{"compound": "α-cristobalite SiO₂(101) slab with 4.9 single Si–OH groups per square nanometer of surface", "system": "reaction O-Si(SiCl3)Cl2* + H2O2 → O-Si(SiCl3)Cl(OOH)* + HCl (co-reactant's ligand exchange; following O-H* + Si2Cl6 → O-Si(SiCl3)Cl2* + HCl; the grafted Si is bonded to one O of the surface; SiCl3 = trichlorosilyl), 1.63 nm² cell", "method": "transition-state theory on rev-vdW-DF2//r2SCAN+rVV10", "remark": "r2SCAN+rVV10 missed its lab check on barriers", "log10 of the rate constant of crossing the barrier in s⁻¹ (from the adsorbed state, 300 °C)": 5.2, "log10 of the rate constant of crossing the barrier in s⁻¹ (from the adsorbed state, 400 °C)": 6.2}
{"compound": "otherwise unpassivated Ge(001)-(2×1)", "system": "reaction SiH3* → SiH2* + H* (decomposition of an adsorbed fragment; the group's H moves to a surface Ge atom that is three or more bonds from its site, and its Si atom bonds to a surface Ge atom that is two bonds from its site) at the two atoms of one dimer (Ge-SiH3 and Sn-H), 2.56 nm² cell", "method": "transition-state theory on HSE06-D3(BJ)//r2SCAN+rVV10", "remark": "r2SCAN+rVV10 missed its lab check on barriers; a bare dimer is flat rather than buckled in some state; a spin crossing wasn't calculated; a structure isn't fully relaxed", "log10 of the rate constant of crossing the barrier in s⁻¹ (300 °C)": 1.8, "log10 of the rate constant of crossing the barrier in s⁻¹ (400 °C)": 3.4, "log10 of the rate constant of crossing the barrier in s⁻¹ (500 °C)": 4.6}